First-principles data

Crystal & Space group & Functional & Remark & Highest-frequency Γ mode without LO–TO splitting [1/cm] \\
\hline
TiGeO$_4$ & Cmmm & GGA-PBEsol & without LO-TO splitting & 799 \\